formula, symmetry, method, remark, G_H [GPa], E_VRH [GPa], elastic constant C11 [GPa], elastic constant C12 [GPa], elastic constant C13 [GPa], elastic constant C33 [GPa]
NaFeSn, P63/mmc, SevenNet-0 (machine-learned potential), not the ground state, 19.54, 50.97, 89.45, 27.63, 26.49, 58.96